transition-state theory on HSE06-D3(BJ)//r²SCAN+rVV10 gives the etch step (*Si)SiF3 + HF(g) → *SiH + SiF4(g) (HF breaking the last Si-Si back bond; once the site has reacted with 2 HF) on H/Si₀.₅Ge₀.₅(100)-(2×1) at a coverage of one H on each dimer atom (at the Si initially coordinated to three F (1.58, 1.59, 1.59 Å) and one Si (2.33 Å), cleavage of its 2.33 Å bond, 1.22 nm² surface cell) (remark: r2SCAN+rVV10 missed its lab check on barriers; one random arrangement of the alloy) a log10 reaction rate (s⁻¹ per free site, from gas, 1 Torr, 25 °C) of -19.0, a log10 reaction rate (s⁻¹ per free site, from gas, 1 Torr, 250 °C) of -9.6, a log10 reaction rate (s⁻¹ per free site, from gas, 1 Torr, 600 °C) of -4.5, a log10 of the rate constant in s⁻¹ for reaction from the adsorbed state at 25 °C of -12.6 and a log10 of the rate constant in s⁻¹ for reaction from the adsorbed state at 250 °C of -2.0. r²SCAN+rVV10//rev-vdW-DF2 predicts that conversion of the ring substituent C(C)(CH₃) to C(C)(CH₂) in adsorbed cyclo[C(C(C)(CH₃))CCHC(CH₃)(O)CHCH] by O*, with formation of OH*, on Ru(101̄1) (remark: the same calculation in rev-vdW-DF2 missed its lab check) has an E_act vs. separately adsorbed reactants of 1.50 eV. PBEsol on HSE06 geometries predicts that As on Zn's site in wurtzite ZnO (P63mc) (charge +2, spin 1/2, about C3v symmetry, nucleus: Zn with 4 O at 1.94 to 2.16 Å, 3.35 Å from the atom with the most spin, mean of 3 alike) (remark: this charge is never the stable one) has an eQV_zz/h (⁶⁷Zn) of 28.0 MHz and an atomic spin population (Voronoi partitioning) of 0.005 electrons. PBE0-D3(BJ)//ωB97X-D3(BJ) predicts that the gas-phase reaction Hf(CH3)2Cp2 + Si(NH2)4 → Hf(NHSi(NH2)3)(CH3)Cp2 + CH4 (second reactant: a molecular model of an amino group; surface modeled: silicon nitride) (remark: not checked against measurements) has a H(TS) − H(separated reactants) at 298 K on the singlet (S = 0) surface of 52.6 kJ mol⁻¹. ωB97M-V//r²SCAN+rVV10 gives WF₆ on α-cristobalite SiO₂(101) with 4.9 Si-CH₃/nm² (coverage 0.61 per nm², reacted: split into WCH3F5 (with CH3 from the surface, unbound) and F (on Si), 1 W-F bond opened) (remark: not checked against measurements; other products may be lower) an energy of reactive adsorption from the gas phase, negative for exothermic adsorption of -0.42 eV. PBEsol ΔSCF on r²SCAN geometries gives a Ga_{Zn}-v_{In} pair in InGaZnO₄ (P2/m, No. 10) (Ga and Zn ordered in rows, charge -2, on the In site with 6 O at 2.15 to 2.21 Å, atom: O with 1 Ga at 1.82 Å and 2 In at 2.11 Å, 1.8 Å from the defect) (remark: such values missed their lab check) an O 1s core-level shift relative to the same site in the perfect crystal of -0.88 eV and an O 1s core-level binding energy shift relative to the average over O sites in the perfect crystal of -1.12 eV. ωB97M-V/C-PCM//B3LYP-D4 predicts that the aqueous reaction H2O + W(O)2(OH)(OW(O)2(OH)) → W(O)2(OH)2 + W(O)2(OH)2 (undissociated molecules at 1 mol/L in pure water, no explicit solvent) (remark: checked against only a few measurements) has a free-energy change ΔG from reactants to products at 25 °C of -3.8 kJ mol⁻¹. r2SCAN predicts that a v_{C} center in 4H-SiC (most stable geometry for each charge state) (remark: not checked against measurements) has a lowest principal value of the force dipole tensor at defect charge q = +2, Fermi level at the top of the valence band (positive when it dilates the crystal) of -4.3 eV, an intermediate principal value of the elastic dipole tensor (positive = expansive) for charge state +2, Fermi level at the VBM of 2.5 eV and a highest principal component of the elastic dipole tensor, P_max (charge state +2, Fermi level at the valence band maximum, positive for expansion of the host) of 2.5 eV. PBEsol on r²SCAN geometries predicts that Cu interstitial in a-Sc₂O₃ (net charge 0, mean of the cells) (remark: not checked against measurements; a learned potential made the glass; charge or spin leaves the guest in some cells) has a diffusion barrier for 10 Å of travel starting at the global-minimum site of 1.27 eV. HSE06 gives a Ge_{Si}-v_{Si} pair in diamond cubic Si (Fd3̄m, No. 227) (total magnetization (μB): 1 for q = -1, 0 for q = -2, metastable minimum for q = -1) (remark: such energies were too low in their lab check) an E_opt (vertical), electron photoionization to the conduction band from charge -2 of 0.42 eV and a vertical photoluminescence energy for hole capture at charge -2 of 0.72 eV. transition-state theory on optB88-vdW//r²SCAN+rVV10 predicts that the reaction Si(nBu)(OH)3 → C4H11O3Si* + H* (by O-H scission; Si(nBu)(OH)3 = butyltrihydroxysilane) on W (110), bare (1.13 nm² supercell, gas pressure 10 Pa) (remark: r2SCAN+rVV10 missed its lab check on sticking probabilities; the adsorbed molecule has a nearly broken bond; with estimated vibrations) has a log10 of the site-normalized net reaction rate in s⁻¹ at 150 °C, with competing channels neglected of 4.3, a log10 of the site-normalized net reaction rate in s⁻¹ at 250 °C, with competing channels neglected of 4.3, a log10 of the site-normalized net reaction rate in s⁻¹ at 350 °C, with competing channels neglected of 4.3 and a log10 of the site-normalized net reaction rate in s⁻¹ at 450 °C, with competing channels neglected of 4.2. scalar-relativistic ωB97M-V gives the isolated neutral Co–Ir diatomic system (lowest state found, referenced to the free atoms) (remark: not checked against measurements) an interaction potential at an internuclear distance of 0.35 Å of 7425.3 eV, an interaction potential at an internuclear distance of 0.4 Å of 5015.1 eV, an interaction potential at an internuclear distance of 0.45 Å of 3507.3 eV, an interaction potential at an internuclear distance of 0.5 Å of 2520.1 eV, an interaction potential at an internuclear distance of 0.6 Å of 1348.9 eV and an interaction potential at an internuclear distance of 0.7 Å of 730.1 eV. TASK predicts that nitrogen vacancy near the Si₄O₅N₂/Si(001) interface (1.0 Å from interface 2 in a-Si₄O₅N₂, coordinated by 3 Si) (remark: one site in one model; one charge is only metastable; the defect moves or rebonds away from this site; the same calculation in HSE06 missed its lab check) has an ε(0/-1) − E_VBM, Si of 1.09 eV. harmonic transition-state theory on RPBE//rev-vdW-DF2 gives the reaction Ti(CH3CH(CH3)O)3(NH)* → Ti(CH3CH(CH3)O)3* + NH* on N/Ti-terminated TiN(100) a log10 of the forward rate coefficient in s⁻¹ at 200 °C of -8.1, a log10 of the forward rate coefficient in s⁻¹ at 300 °C of -4.4, a log10 of the forward rate coefficient in s⁻¹ at 400 °C of -1.8 and a log10 of the reverse rate constant in s⁻¹ at 300 °C, per site at unit coverages of 2.3. r²SCAN+rVV10 gives the reaction AlHMe2 → AlMe2* + H* (dissociative adsorption) on bare Ir(111) facet (1.02 nm² surface cell) (remark: the saddle covers only a later part of the step; the saddle may be that of another motion) a TS bond length of the Al–H bond that is cleaved of 2.00 Å and a lower bound on the magnitude of the imaginary frequency at the transition state of 106 1/cm. LAK with a full core hole on r²SCAN geometries predicts that an O atom (neighbours Ga at 1.88 Å (which has 4 O), Zn at 1.92 Å (4 O), Zn at 1.95 Å (4 O)) in amorphous In-Ga-Zn oxide (In:Ga:Zn = 1:2:1) (defect-free, quenched sample 4, 1 eV broadening, energy scale calibrated to ZnO's measured peak) (remark: such values missed their lab check; a learned potential made the glass) has an oxygen K-edge photoabsorption onset (defined by σ reaching 0.25 Mb) of 531.85 eV, a center of mass of the O K-edge XAS spectrum between 528 and 548 eV of 538.69 eV, a location of the 1st of 2 maxima in the O K-edge absorption cross-section of 533.5 eV and an O K-edge NEXAFS peak energy (2nd peak out of 2) of 539.7 eV. r2SCAN gives V_O near the a-Al₂O₃/a-In₃GaZn₂O₈ interface (3.2 Å from interface 2 in a-Al₂O₃, coordinated by 3 Al, E_F at the a-In₃GaZn₂O₈ VBM, chemical potential referenced to O₂ molecules) (remark: one site in one model; not checked against measurements) an E_f (q = +1) of 4.59 eV and an E_f (q = 0) of 6.59 eV. rev-vdW-DF2 gives B in place of one Si atom 2.5 Å below the Si-terminated tetragonal MoSi2(112) surface (remark: this method missed its lab check on pure metals) an energy change on replacing one silicon atom with boron drawn from gaseous BH₃ less 3/2 H₂, the removed atom going to solid silicon of -0.02 eV and an impurity segregation energy, E(this site) − E(same site type 4.4 Å deep) of -0.72 eV. PBE0-D3(BJ)//ωB97X-D3(BJ) predicts that gaseous MoF5(NHtBu) (name: (tert-butylamido)pentafluoromolybdenum) (remark: not checked against measurements) has a VIE of 10.33 eV, a vertical electron affinity EA_v of 2.78 eV, an adiabatic electron affinity of 3.42 eV and an anion vertical detachment energy of 3.81 eV. TASK on r²SCAN geometries predicts that Te-doped InP (F-43m, 6.25% of P sites substituted, 1.2×10²¹ cm⁻³) (regular array of uncharged dopant atoms, r2SCAN+rVV10-optimized cell of the undoped host, spin-orbit effects omitted) (remark: not checked against measurements) has a scattering potential of the dopant for conduction electrons (product of cell volume and r.m.s. matrix element, wave vector change 1.07 Å⁻¹, 0.81 eV from the band edge) of 14 eV Å³. LDA predicts that wurtzite Al0.75Sc0.25N with Y on 16.7% of the cation sites (stress-free, one quasi-random Al28Sc12Y8N48 cell, lowest unconstrained path found for polarization reversal in 48 formula units) (remark: not checked against measurements) has a polarisation switching barrier of 42.7 meV per formula unit. r2SCAN predicts that C on O's site in hexagonal La2O3 (P-3m1) (in its lowest form at each charge) (remark: not checked against measurements) has a (-/2-) charge transition level above the VBM of 2.95 eV, a pressure coefficient of ε(-1/-2) − E_V of 20 meV/GPa and a ∂(E_CBM − ε(-1/-2))/∂P of -18 meV/GPa. HSE06 predicts that B-site Bi substitutional in a freestanding hexagonal BN sheet has a q at E_F = E_VBM + E_g/2 of 0.00 e, a highest stable charge state of 0.00 e and a stable charge state, min. of -1 e. r2SCAN predicts that t-ZrO₂:Ca (P42/nmc) with 3.12% Ca on the cation sublattice and 1.56% charge-compensating V_O on the O sublattice (zero stress, one Zr₃₁CaO₆₃ special quasirandom structure (SQS)) (remark: not checked against measurements) has a shortest axis of the pseudocubic unit cell of 5.102 Å, a b_pc (a_pc ≤ b_pc ≤ c_pc) of 5.102 Å and a maximum pseudocubic lattice parameter of 5.215 Å. rev-vdW-DF2 gives Cu-doped stepped Mo(321) (one substitutional dopant in the top plane) (remark: this method missed its lab check on pure metals; run without spin, though it may be magnetic) an E_f(Cu_Mo) with respect to solid Cu and Mo of -0.27 eV and an impurity segregation energy, E(this site) − E(same site type 4.0 Å deep) of -1.34 eV. RPBE//rev-vdW-DF2 gives the reaction SiCl2CH3* → SiClCH3* + Cl* on Co(0001) (remark: not checked against measurements) a ΔE of reaction with adsorbates at infinite separation of -0.42 eV. harmonic transition-state theory on RPBE//rev-vdW-DF2 gives cleavage of Si₃H₈* into SiH₃SiH₂* and SiH₃* on IrSi(011) terminated by Si (axis convention b < a < c) (remark: an adsorbate has partly split; it probably has a faster way to split; only an estimate, as no saddle converged) a log10 of the reverse rate constant in s⁻¹ at 300 °C, per site at unit coverages of -11.4. PBE0-D3(BJ)//ωB97X-D3(BJ) predicts that the gas-phase ion-pair formation e⁻ + Ru(cod)(CO)3 → Ru(cod)(CO)2⁻ + CO⁺ + e⁻ (cod: 1,5-cyclooctadiene) (remark: not checked against measurements) has a thermochemical threshold at 0 K of 14.35 eV. optB88-vdW//rev-vdW-DF2 predicts that Si₂H₆(ads) → 2 SiH₃(ads) on Rh(111) with 6.0 preadsorbed Cl atoms per nm² (surface cell area 1.01 nm²) (remark: the same calculation in rev-vdW-DF2 missed its lab check on clean surfaces' barriers; it may split as it lands; the path may rise further; only an estimate, as no saddle converged; further bonds break past the saddle) has an activation barrier relative to the adsorbed reactant of 0.01 eV. DD-RSH-CAM predicts that a Ruᵢ center in cubic diamond (C) (remark: a lower state may be missing; not converged with the cell's size; less sure for a partly filled d or f shell; this method missed its lab check) has a (2+/+) charge transition level above the VBM of 1.25 eV, a (2+/+) charge transition level below the CBM of 4.31 eV, a (+/0) charge transition level above the VBM of 2.48 eV, a (+/0) charge transition level below the CBM of 3.08 eV, a (0/-) charge transition level above the VBM of 3.80 eV and a (0/-) charge transition level below the CBM of 1.76 eV. r2SCAN predicts that MgGa₂ (Pbam, No. 55) (r²SCAN geometry, c < a < b setting) has an average carrier speed at the Fermi level of 8.44 ×10⁵ m/s. PBEsol gives scandium-doped ZrO₂ in the polar Pca2_1 phase, Sc on 6.25% of cation sites with compensating V_O on 1.56% of O sites (single-domain (001) epitaxial film at -2% in-plane biaxial strain, single Zr₃₀Sc₂O₆₃ SQS, 1 ∥ long axis, 3 ∥ polarization defined relative to the fluorite phase) (remark: not checked against measurements) a piezoelectric coefficient e31 of -0.47 C/m², a piezoelectric coefficient e32 of -1.76 C/m², a piezoelectric coefficient e15 of -0.01 C/m² and a piezoelectric coefficient e24 of 0.90 C/m².